MACE-MPA-0 (machine-learned potential) predicts that TiFe₂C (titanium iron carbide) (space group Fm3̄m) has an atomic volume of 9.4 Å^3/atom.

PBE+D3(BJ) gives NbWSn₂S₈ (niobium tungsten tin sulfide) (space group Cm) (uniaxial strain ∥ [100]: +3%) an atomic volume of 20.8 Å^3/atom.

PET-OMat-S (machine-learned potential) predicts that Li₂CdSiSe₄ (space group I4̄) (biaxially strained by +1.2% in the (001) plane) has an atomic volume of 25.2 Å^3/atom.

r²SCAN predicts that TiTaRu2 (space group Fm-3m) has an atomic volume of 15.1 Å^3/atom.